DFT results

Q: What does PBE give for monoclinic Sn2STe (Pm, No. 6) (biaxially strained by +0.75% in the (010) plane)?
A: The average volume per atom is 32.1 A^3/atom.